Computed values

- AlB3N2As2 in Cm, on the lattice of AlB3N2P2: DFT-r2SCAN avg. NN distance rNN 1.732 Å, As-site bond distance averaged over the first neighbor shell 1.988 Å
- ThCu2Ge2 in P4/nmm: PET-MAD-S 1.6 (machine-learned potential) lowest zone-centre optic mode frequency (negative when imaginary) 25.62 cm^-1
- SiO2 in C2/m: DFT-PBEsol Si-site bond distance averaged over the first neighbor shell 1.759 Å
- HoMn6Ge6 in P6/mmm: DFT-PBE volume per atom 14.5 Å3/atom
- In2GaAlN4 in P3m1, under biaxial strain of +1.5% in the (11-20) plane: DFT-PBE orientationally averaged effective hole mass (harmonic average) 0.182 m_0, strain energy 5.288 meV atom⁻¹, average in-plane normal stress (+ tensile, − compressive) 4.245 GPa
- PtCo3Si4 in Pm: DFT-PBE calculated bandgap 0.00 eV
- Rb2MnSe2 in Ibam, under biaxial strain of +1.2% in the (100) plane: DFT-PBE maximum spin magnetic moment on a single atom 4.186 μB, strain energy 0.979 meV atom⁻¹, average in-plane normal stress (+ tensile, − compressive) 0.356 GPa
- Tl2PdFeF7 in Imma: DFT-r2SCAN maximum spin magnetic moment on a single atom 4.230 μB
- Cd3CS in Pmmm: MACE-MPA-0 (machine-learned potential) (remark: doubtful: it relaxed to a cell whose proportions differ from the given one's by over 8%) ΔEf 0.51 eV atom⁻¹
- ZnSiO3 in C2/m: DFT (LDA) (remark: doubtful) orientationally averaged effective hole mass (harmonic average) 1.855 m_0
- Hg3CdS2Te2 in P4/mmm, under 6 GPa pressure: DFT-PBE volume per atom 23.4 Å3/atom
- GeSe2 in Pa-3: DFT-r2SCAN (remark: doubtful: it includes the strain energy of another functional's geometry) ΔEf -0.04 eV atom⁻¹ [measured: GeSe2 (phase not stated): formation enthalpy = -93.2 kJ/mol, or -0.32198 eV/atom (298.15 K)]
- RuBr3, sheet: DFT-PBEsol net spin moment 0.25 μ_B/atom
- Y2Sc3InSb6 in Cm: PET-OMat-S (machine-learned potential) volume per atom 27.8 Å3/atom
- CoNi3Si8 in Cmmm, uniaxial strain ∥ [010]: -0.8%: DFT-PBE mean density of states in a window of roughly ±0.4 eV centred on EF 0.195 states/eV per atom
- NbSSe, sheet, -3% biaxial strain in its plane: DFT (LDA) (remark: doubtful) workfunction 5.73 eV
- ordered Sn0.5Si0.5O2 in C2, under biaxial strain of +2.4% in the (010) plane: MACE-MPA-0+D3(BJ) (machine-learned potential) volume per atom 18.5 Å3/atom
- MgSiN2 in R-3m: revPBE volume per atom 8.7 Å3/atom
- BaCaNb2O6 in P4mm: vdW-DF-cx mean density of states in a window of roughly ±0.2 eV centred on EF 0.244 states/eV per atom
- ScBa2TaO6 in Amm2, constrained to the ScPb2TaO6 lattice: TPSS (remark: doubtful) effective mass of electrons 0.54 m_0
- GaAl2As3 in P3m1, uniaxial strain ∥ [1-100]: -0.8%: DFT-PBEsol (remark: without LO-TO splitting) highest Γ-point phonon frequency 370 cm^-1
- KLi6BiO6 in R-3m, +1.5% uniaxial strain along [1-100]: GLLB-SC effective mass of electrons 0.66 m_0
- FeCoSi4 in R-3m, uniaxial strain ∥ [1-100]: +1.2%: SCAN mean density of states in a window of roughly ±0.2 eV centred on EF 0.562 states/eV per atom
- AuVO2 in R-3m, no spin: PBE+D3(BJ) volume per atom 13.1 Å3/atom